First-principles data

formula  symmetry  system  functional  solution energy of S on the C site [eV]  E$_{sol}$(S_C) at the solubility limit [eV]  volume change per S atom substituting for C [Å³]
Ti$_2$V$_2$C$_3$  C2/m  single sulfur impurity atom  DFT-r2SCAN  -0.63  2.26  9.4